DFT results

With PBE, we obtain for orthorhombic MoAg (#65) (-2.4% uniaxial deformation along [100]) (remark: without LO-TO splitting) a top optical phonon of 194 cm-1.
With MACE-MPA-0 (machine-learned potential), we obtain for cubic Ca3In (#225) (+2% (001) biaxial strain) an energy relative to the unstrained cell of 1.757 meV/atom and a mean in-plane stress, positive in tension of 0.441 GPa.